With PBEsol on HSE06 geometries, we obtain for the Fe_{i} defect in sapphire (aluminum oxide) (charge +3, spin 1/2, about Ci symmetry, nucleus: Al with 6 O at 1.80 to 1.97 Å and 1 Fe at 2.27 Å, 2.27 Å from the atom with the most spin, mean of 2 alike) a quadrupole coupling eQVzz/h of ²⁷Al of -2.15 MHz and a net spin on the atom (in its Voronoi cell) of -0.002 electrons.

With r2SCAN on HSE06 geometries, we obtain for the Cl_{N} defect in wurtzite aluminum nitride (charge +1, spin 1/2, about Cs symmetry, nucleus: Al with 4 N at 1.87 to 1.90 Å, 3.32 Å from the atom with the most spin) a quadrupole coupling eQVzz/h of ²⁷Al of -1.75 MHz and a net spin on the atom (in its Voronoi cell) of 0.011 electrons.